Simulation summary

SiH(NMe2)3 adsorbed on hydroxylated bixbyite Y2O3(111), with 3.1 bridging OH per nm², coverage 0.52 per nm², intact / r2SCAN+rVV10 / deformation energy of the surface: 1.23 eV / deformation energy of the adsorbate: 3.85 eV / interaction energy of the deformed adsorbate and surface: -6.38 eV / nonlocal dispersion term of the adsorption energy: -0.71 eV
HCl on Si(100)-(2×1) with each dimer atom capped by a single F, coverage 0.85 × 10¹⁴ cm⁻², molecular state / r2SCAN+rVV10 / deformation energy of the surface: 0.06 eV / deformation energy of the adsorbate: 0.00 eV / interaction energy of the deformed adsorbate and surface: -0.30 eV / nonlocal dispersion term of the adsorption energy: -0.15 eV / zero-point energy change on adsorption: 0.05 eV / highest harmonic wavenumber of the adsorbate: 2873 cm-1
MeSO3H adsorbed on hydroxylated anatase TiO2(001), with 4.7 terminal OH per nm², coverage 0.78 × 10¹⁴ cm⁻², molecular state / r2SCAN+rVV10 (remark: the real surface's reconstruction is left out; at best metastable, as a reacted form is lower in r2SCAN+rVV10) / deformation energy of the surface: 0.39 eV / deformation energy of the adsorbate: 0.24 eV / interaction energy of the deformed adsorbate and surface: -1.66 eV / nonlocal dispersion term of the adsorption energy: -0.19 eV
NF3 on an amorphous SiO2 film surface with [OH] = 4.1 nm⁻², coverage 0.69 × 10¹⁴ cm⁻², molecular state / r2SCAN+rVV10 (remark: one small patch, and a learned potential made the glass; the surface is metastable, as it has a lower form; at best metastable, as a reacted form is lower in r2SCAN+rVV10) / deformation energy of the surface: 0.00 eV / deformation energy of the adsorbate: 0.00 eV / interaction energy of the deformed adsorbate and surface: -0.38 eV / nonlocal dispersion term of the adsorption energy: -0.26 eV / zero-point energy change on adsorption: 0.02 eV / highest harmonic wavenumber of the adsorbate: 1038 cm-1
benzene adsorbed on bare α-Al2O3(0001), coverage 0.73 × 10¹⁴ cm⁻², molecular state / r2SCAN+rVV10 / deformation energy of the surface: 0.27 eV / deformation energy of the adsorbate: 0.02 eV / interaction energy of the deformed adsorbate and surface: -1.30 eV / nonlocal dispersion term of the adsorption energy: -0.38 eV
HF adsorbed on bare β-Si3N4(10-10), coverage 0.76 per nm², intact / r2SCAN+rVV10 (remark: at best metastable, as a reacted form is lower in r2SCAN+rVV10) / deformation energy of the surface: 0.15 eV / deformation energy of the adsorbate: 0.02 eV / interaction energy of the deformed adsorbate and surface: -0.88 eV / nonlocal dispersion term of the adsorption energy: -0.08 eV / zero-point energy change on adsorption: 0.07 eV / highest harmonic wavenumber of the adsorbate: 3679 cm-1
SiMe3(OMe) adsorbed on Mo(110), with half a layer of O in threefold hollows (2×1), coverage 0.89 × 10¹⁴ cm⁻², molecular state / r2SCAN+rVV10 (remark: at best metastable, as a reacted form is lower in r2SCAN+rVV10) / deformation energy of the surface: 0.12 eV / deformation energy of the adsorbate: 0.25 eV / interaction energy of the deformed adsorbate and surface: -1.32 eV / nonlocal dispersion term of the adsorption energy: -0.59 eV
TiCl4 adsorbed on monolayer MoS2 (freestanding), coverage 0.72 × 10¹⁴ cm⁻², molecular state / r2SCAN+rVV10 / deformation energy of the surface: 0.00 eV / deformation energy of the adsorbate: 0.00 eV / interaction energy of the deformed adsorbate and surface: -0.41 eV / nonlocal dispersion term of the adsorption energy: -0.32 eV / zero-point energy change on adsorption: 0.01 eV / highest harmonic wavenumber of the adsorbate: 501 cm-1
EtOH adsorbed on bare amorphous InGaZnO4, coverage 0.86 × 10¹⁴ cm⁻², molecular state / r2SCAN+rVV10 (remark: one small patch, and a learned potential made the glass) / deformation energy of the surface: 0.32 eV / deformation energy of the adsorbate: 0.11 eV / interaction energy of the deformed adsorbate and surface: -2.15 eV / nonlocal dispersion term of the adsorption energy: -0.23 eV
HCOOH(ads) on clean W(110), coverage 0.88 × 10¹⁴ cm⁻², molecular state / r2SCAN+rVV10 / deformation energy of the surface: 0.27 eV / deformation energy of the adsorbate: 3.67 eV / interaction energy of the deformed adsorbate and surface: -6.04 eV / nonlocal dispersion term of the adsorption energy: -0.34 eV / zero-point energy change on adsorption: 0.01 eV / highest harmonic wavenumber of the adsorbate: 3637 cm-1
OH on the bare (110) surface of rutile SnO2, coverage 0.78 × 10¹⁴ cm⁻², molecular state / r2SCAN+rVV10 / deformation energy of the surface: 0.71 eV / deformation energy of the adsorbate: 0.00 eV / interaction energy of the deformed adsorbate and surface: -2.43 eV / nonlocal dispersion term of the adsorption energy: -0.14 eV / zero-point energy change on adsorption: 0.13 eV / highest harmonic wavenumber of the adsorbate: 3770 cm-1
SiCl4/WC(0001) (W-terminated, clean), coverage 1.14 × 10¹⁴ cm⁻², molecular state / r2SCAN+rVV10 (remark: at best metastable, as a reacted form is lower in r2SCAN+rVV10) / deformation energy of the surface: 0.06 eV / deformation energy of the adsorbate: 0.02 eV / interaction energy of the deformed adsorbate and surface: -0.90 eV / nonlocal dispersion term of the adsorption energy: -0.58 eV / zero-point energy change on adsorption: 0.01 eV / highest harmonic wavenumber of the adsorbate: 598 cm-1
Hf(NMe2)4 adsorbed on TiN(111), with a full layer of O in the places of the next N, and H on one O in three, coverage 0.62 per nm², intact / r2SCAN+rVV10 (remark: an idealized termination; at best metastable, as a reacted form is lower in r2SCAN+rVV10) / deformation energy of the surface: 0.01 eV / deformation energy of the adsorbate: 0.06 eV / interaction energy of the deformed adsorbate and surface: -0.99 eV / nonlocal dispersion term of the adsorption energy: -0.67 eV
atomic H adsorbed on fluorinated MgO(111), with 13.1 bridging F per nm², coverage 1.09 per nm² / r2SCAN+rVV10 / deformation energy of the surface: 0.00 eV / interaction energy of the deformed adsorbate and surface: -0.05 eV / nonlocal dispersion term of the adsorption energy: -0.03 eV / zero-point energy change on adsorption: 0.02 eV / highest harmonic wavenumber of the adsorbate: 208 cm-1
octafluorocyclobutane adsorbed on hydroxylated monoclinic ZrO2(-111), with 4.5 bridging OH per nm², coverage 0.75 × 10¹⁴ cm⁻², molecular state / r2SCAN+rVV10 / deformation energy of the surface: 0.01 eV / deformation energy of the adsorbate: 0.01 eV / interaction energy of the deformed adsorbate and surface: -0.65 eV / nonlocal dispersion term of the adsorption energy: -0.38 eV
W(NtBu)2(NMe2)2 adsorbed on chlorinated monoclinic HfO2(-111), with 2.3 terminal Cl and 6.9 bridging Cl per nm², coverage 0.57 × 10¹⁴ cm⁻², molecular state / r2SCAN+rVV10 / deformation energy of the surface: 0.00 eV / deformation energy of the adsorbate: 0.02 eV / interaction energy of the deformed adsorbate and surface: -0.84 eV / nonlocal dispersion term of the adsorption energy: -0.68 eV
SiMe3(NMe2) adsorbed on fluorinated wurtzite ZnO(10-10), with 11.9 F per nm², coverage 0.75 per nm², intact / r2SCAN+rVV10 (remark: the surface is metastable, as it has a lower form; a bond of the surface opens) / deformation energy of the surface: 1.00 eV / deformation energy of the adsorbate: 0.22 eV / interaction energy of the deformed adsorbate and surface: -2.84 eV / nonlocal dispersion term of the adsorption energy: -0.41 eV
Al(acac)3 adsorbed on the clean Cu(111) surface, coverage 0.67 × 10¹⁴ cm⁻², molecular state / r2SCAN+rVV10 / deformation energy of the surface: 0.08 eV / deformation energy of the adsorbate: 0.67 eV / interaction energy of the deformed adsorbate and surface: -1.87 eV / nonlocal dispersion term of the adsorption energy: -1.17 eV
SiMe4 adsorbed on bare RuAl(110), coverage 1.00 × 10¹⁴ cm⁻², molecular state / r2SCAN+rVV10 / deformation energy of the surface: 0.03 eV / deformation energy of the adsorbate: 0.07 eV / interaction energy of the deformed adsorbate and surface: -0.81 eV / nonlocal dispersion term of the adsorption energy: -0.40 eV
EtOH adsorbed on bare Ni(111), coverage 1.20 per nm², intact / r2SCAN+rVV10 / deformation energy of the surface: 0.07 eV / deformation energy of the adsorbate: 0.03 eV / interaction energy of the deformed adsorbate and surface: -0.93 eV / nonlocal dispersion term of the adsorption energy: -0.30 eV
HBr(ads) on clean Ir(111), coverage 0.98 × 10¹⁴ cm⁻², molecular state / r2SCAN+rVV10 (remark: at best metastable, as a reacted form is lower in r2SCAN+rVV10) / deformation energy of the surface: 0.04 eV / deformation energy of the adsorbate: 0.00 eV / interaction energy of the deformed adsorbate and surface: -0.51 eV / nonlocal dispersion term of the adsorption energy: -0.24 eV / zero-point energy change on adsorption: 0.02 eV / highest harmonic wavenumber of the adsorbate: 2470 cm-1
acetylacetone (enol) adsorbed on GaN(0001), with OH on three in four of the top Ga atoms and H2O on the rest, coverage 0.95 × 10¹⁴ cm⁻², molecular state / r2SCAN+rVV10 (remark: the slab has an unscreened polarization field; the surface is metastable, as it has a lower form) / deformation energy of the surface: 0.06 eV / deformation energy of the adsorbate: 0.01 eV / interaction energy of the deformed adsorbate and surface: -0.78 eV / nonlocal dispersion term of the adsorption energy: -0.36 eV
O3 adsorbed on θ-TaN(0001) whose next N layer is fully replaced by NH, coverage 1.12 × 10¹⁴ cm⁻², molecular state / r2SCAN+rVV10 (remark: an idealized termination; at best metastable, as a reacted form is lower in r2SCAN+rVV10) / deformation energy of the surface: 0.16 eV / deformation energy of the adsorbate: 0.24 eV / interaction energy of the deformed adsorbate and surface: -1.71 eV / nonlocal dispersion term of the adsorption energy: -0.16 eV / zero-point energy change on adsorption: 0.02 eV / highest harmonic wavenumber of the adsorbate: 1020 cm-1
HfCl4 on AlN(10-10) with full NH2 coverage of the top Al atoms and full H coverage of the top N atoms (one per atom), coverage 1.08 × 10¹⁴ cm⁻², molecular state / r2SCAN+rVV10 / deformation energy of the surface: 1.20 eV / deformation energy of the adsorbate: 1.13 eV / interaction energy of the deformed adsorbate and surface: -4.58 eV / nonlocal dispersion term of the adsorption energy: -0.51 eV / zero-point energy change on adsorption: 0.02 eV / highest harmonic wavenumber of the adsorbate: 350 cm-1